First-principles data

Q: What does r²SCAN+rVV10 give for polar orthorhombic (Pca21) Hf0.5Zr0.5O2 with Mg on 3.12% of the cation sites, compensating vacancies on 1.56% of the O sites and uncompensated vacancies on 1.56% of the O sites (stress-free, one quasi-random Zr16Hf15MgO62 cell) (remark: not checked against measurements)?
A: The a is 5.227 Å, the b lattice parameter is 5.040 Å and the lattice parameter c is 5.069 Å.

Q: What does HSE06 give for polar o-Hf0.5Zr0.5O2 co-doped with cation-site Y (6.25%) and anion-site H (3.12%) (0 GPa, Hf15Zr15Y2O62H2 quasirandom supercell, single configuration) (remark: not checked against measurements)?
A: The a is 5.263 Å, the b lattice parameter is 5.059 Å and the lattice parameter c is 5.092 Å.

Task: estimate the r2SCAN result for polar orthorhombic (Pca21) HfO2 with Sr on 6.25% of the cation sites and Ta on 12.5% of the cation sites (stress-free, one quasi-random Hf26Ta4Sr2O64 cell) (remark: not checked against measurements).
Answer: a 5.269 Å, b lattice parameter 5.044 Å and lattice parameter c 5.103 Å

Task: estimate the PBEsol result for B+Gd co-substituted rocksalt AlN (cation-site fractions: 4.17% B, 4.17% Gd) (0 GPa, Al44B2Gd2N48 quasirandom supercell, single configuration) (remark: not checked against measurements).
Answer: a 4.109 Å

Q: What does PBEsol give for GaN in the flat-layer P6_3/mmc-type hexagonal structure (planarity imposed), with Zn on 37.5% and W on 12.5% of cation sites (0 GPa, Ga24Zn18W6N48 quasirandom supercell, single configuration) (remark: not checked against measurements; an electronic state is unsure)?
A: The a is 3.343 Å and the lattice parameter c is 4.770 Å.

Q: What does r²SCAN+rVV10 give for polar o-HfO2 co-doped with cation-site La (3.12%) and anion-site H (1.56%) (0 GPa, Hf31LaO63H quasirandom supercell, single configuration) (remark: not checked against measurements)?
A: The a is 5.243 Å, the b lattice parameter is 5.035 Å and the lattice parameter c is 5.062 Å.

Task: estimate the r²SCAN+rVV10 result for layered hexagonal (held flat) ZnO with Ce on 4.17% of the cation sites and compensating vacancies on 4.17% of the cation sites (stress-free, one quasi-random Zn44Ce2O48 cell) (remark: not checked against measurements).
Answer: a 3.425 Å and lattice parameter c 4.448 Å

Task: estimate the r2SCAN result for GaN in the flat-layer P6_3/mmc-type hexagonal structure (planarity imposed), with Zn on 8.33% and Hf on 8.33% of cation sites (εxx = εyy = 0% referred to the wurtzite phase's (0001) plane, one SQS realization, Ga40Zn4Hf4N48) (remark: not checked against measurements).
Answer: a 3.227 Å and lattice parameter c 5.057 Å

Q: What does LDA give for Cd-substituted wurtzite ZnO (8.33% cation-site substitution) ((0001)-oriented film at +3% biaxial strain, single Zn44Cd4O48 special quasirandom structure) (remark: not checked against measurements)?
A: The a is 3.314 Å and the lattice parameter c is 5.010 Å.

Q: What does r2SCAN give for gadolinium-doped GaN, hexagonal BN-like polymorph with planarity enforced, 33.3% cation-site doping (εxx = εyy = -1% referred to the wurtzite phase's (0001) plane, one SQS realization, Ga32Gd16N48) (remark: not checked against measurements)?
A: The a is 3.379 Å and the lattice parameter c is 5.678 Å.

Task: estimate the r²SCAN+rVV10 result for Mg+Sn co-substituted AlN in the zinc blende structure (cation site fractions: Mg 16.7%, Sn 16.7%) (0 GPa, Al32Mg8Sn8N48 quasirandom supercell, single configuration) (remark: not checked against measurements).
Answer: a 4.507 Å

Task: estimate the r2SCAN result for AlN in the flat-layer P6_3/mmc-type hexagonal structure (planarity imposed), with Ga on 8.33% and Lu on 8.33% of cation sites (0 GPa, Al40Ga4Lu4N48 quasirandom supercell, single configuration) (remark: not checked against measurements).
Answer: a 3.350 Å and lattice parameter c 4.251 Å

Task: estimate the PBEsol result for layered hexagonal phase of AlN with zirconium on 6.25% of the cation sites and a compensating cation-vacancy concentration of 2.08% of those sites, constrained to stay flat (εxx = εyy = -2% referred to the wurtzite phase's (0001) plane, one SQS realization, Al44Zr3N48) (remark: not checked against measurements).
Answer: a 3.095 Å and lattice parameter c 4.557 Å

Q: What does r²SCAN+rVV10 give for Mg+W co-substituted rocksalt GaN (cation-site fractions: 37.5% Mg, 12.5% W) (0 GPa, Ga24Mg18W6N48 quasirandom supercell, single configuration) (remark: not checked against measurements)?
A: The a is 4.292 Å.

Q: What does LDA give for the rock-salt phase of Al0.67Sc0.33N containing 4.17 at.% Hf (cation basis) and 4.17 at.% C (anion basis) (0 GPa, Al30Sc16Hf2C2N46 quasirandom supercell, single configuration) (remark: not checked against measurements)?
A: The a is 4.210 Å.

Q: What does PBEsol give for non-centrosymmetric orthorhombic Pca21 HfO2 with Se on 3.12% of the anion positions (relaxed lattice, Hf32O62Se2 simulation cell) (remark: not checked against measurements)?
A: The a is 5.266 Å, the b lattice parameter is 5.065 Å and the lattice parameter c is 5.065 Å.